First-principles data

1. orthorhombic SiP<sub>2</sub> in Pnma, 2D sheet, 3-layer: EV93 harmonic mean of the directional hole effective masses 1.036 m_0
2. Ti2CoGa in P4/mmm, (110) surface, 5.9 Å film: AM05 DOS within ~0.2 eV of E<sub>F</sub> 0.830 states/eV per atom
3. Rh<sub>3</sub>Cu<sub>7</sub> in C2/m, (110) surface, film 14.1 angstroms in thickness: r²SCAN+SOC DOS within ~0.2 eV of E<sub>F</sub> 0.938 states/eV per atom
4. Ag<sub>4</sub>Al<sub>3</sub>, thin (100)-oriented layer, approximately 11 Å thick, {211} in cubic notation, with mercury replacing the outermost silver: r2SCAN meta-GGA work function Φ 4.4 eV
5. Sr<sub>2</sub>Zn<sub>3</sub>O<sub>5</sub> in Immm: MACE-MPA-0 (machine-learned potential) atomic volume 13 Å3/atom
6. Co3CuAl2 in P3m1, (11-20) surface, 3.9 Å film: DFT (PBEsol) surface energy 2.1 J/m2
7. Fe<sub>2</sub>Al in I4<sub>1</sub>/amd, (001) surface, film 5.6 angstroms in thickness: MEAM (force field) surface energy 1.8 J/m2
8. Sc<sub>2</sub>GaAl<sub>5</sub>N<sub>8</sub> in Cm, neutral Al vacancy (V<sub>Al</sub>) (site 3 of 4), 32-atom host supercell: DFT (PBEsol) total magnetic moment per cell 1 Bohr magnetons, largest local spin magnetic moment μ<sub>spin</sub> 0.476 Bohr magnetons
9. TaWV2S8 in P-6m2, neutral H interstitial, 36-atom cell, from the pure elements: HSE06+D3(BJ) (remark: doubtful: it includes the strain energy of another functional's geometry) E<sub>form</sub> -0.3 eV
10. Ba<sub>2</sub>GeO<sub>4</sub> in Ama2: HSE06 hybrid DFT atomic volume 18 Å3/atom
11. Ga<sub>6</sub>AlInAs<sub>6</sub>Sb<sub>2</sub> in Pm: GAM reflectivity R(λ = 589 nm) 42.92 %, RI at 589 nm 3.953, optical extinction coefficient at a wavelength of 589 nm 1.780, RI at 193 nm 0.889, optical extinction coefficient at a wavelength of 193 nm 2.240
12. La<sub>2</sub>Pd<sub>3</sub>AuP<sub>4</sub> in C222, As dopant on a P site (As<sub>P</sub>) (site 2 of 3), 1 of 12 replaced: r2SCAN meta-GGA lattice constant a 6.211 angstrom, unit-cell edge length b 6.215 angstrom, lattice constant c 9.626 angstrom, average distance from the dopant site to its 4 nearest neighbors 2.512 angstrom, change in cell volume per atom 0.754 %
13. ScAuOSe in P21, Cd substituting for Au (6-fold site), 1 in 8: DFT (PBEsol) change in cell volume per atom -4.563 %
14. SiSTe in P21/c: rev-vdW-DF2 bulk modulus 15 GPa
15. InSnI<sub>3</sub> in R-3, neutral Sn vacancy (V<sub>Sn</sub>), 30-atom host supercell: r2SCAN meta-GGA mean outward displacement of first-shell atoms from the defect site 0.002 angstrom, largest displacement magnitude among host-lattice atoms 0.634 angstrom
16. CoNi2, (001) film, about 12 Å thick ({111} on the underlying cubic axes), with Pt for the outermost Ni: HSE06 hybrid DFT DOS within ~0.2 eV of E<sub>F</sub> 0.253 states/eV per atom, degree of spin polarisation around E<sub>F</sub> -22.20 %, largest local spin magnetic moment μ<sub>spin</sub> 2.119 Bohr magnetons